Computed values

O vacancy with added OH near the interface of nitrided SiO2 on the polar faces of 4H-SiC, d = 0.9 Å into nitrided a-SiO$_2$, interface 1 (4H-SiC Si face, (0001))
functional: HSE
remark: one site in one model; one charge is only metastable; a lower structure may be missing; this method missed its lab check
transition level above valence band of 4H-SiC (+1/0): 3.23 eV

C interstitial near the Al$_2$O$_3$/4H-SiC(0001) interface, 4.0 Å past interface 2 into amorphous Al$_2$O$_3$ on the 4H-SiC(000$\bar{1}$) C face, bonds to 1 Al and 2 O when charged +2, to 5 Al when charged -4
functional: r²SCAN
remark: one site in one model; a metastable level in HSE06; not converged with the cell's size; the same calculation in HSE06 missed its lab check
transition level above valence band of 4H-SiC (+2/+1): 0.58 eV